Computed values

Calculations on aqueous [TaO(HPO4)(OH)3(H2O)]²⁻ (distorted octahedral, singlet, ligand bound by 1 phosphoryl O, protonated at phosphoryl O; ligand, in any protonation state: phosphate) with ωB97M-V/SMD//B3LYP-D4 with no outer waters yield an intrinsic atomic orbital charge on Ta of 1.88 e, an intrinsic atomic orbital charge on the HPO4 ligand of -1.59 e, a mean intrinsic atomic orbital charge per hydroxide ligand of -0.49 e, an intrinsic atomic orbital charge on the oxo ligand of -0.84 e, an intrinsic atomic orbital charge on the water ligand of 0.02 e and an intrinsic atomic orbital charge on the most positive H of 0.413 e.